At the HSE06 level, the Hf_La–Zr_La center in hexagonal La₂O₃ (space group P3̄m1, No. 164) (charge +1, spin 1/2, about Cs symmetry, nucleus: La with 7 O at 2.38 to 2.89 Å, 3.49 Å from the atom with the most spin, mean of 2 alike) (remark: this charge is never the stable one; the isotropic part lacks core polarization) shows an isotropic ¹³⁹La hyperfine coupling a of 20.8 MHz and an axial ¹³⁹La hyperfine coupling b (A∥ = a + 2b) of 5.81 MHz.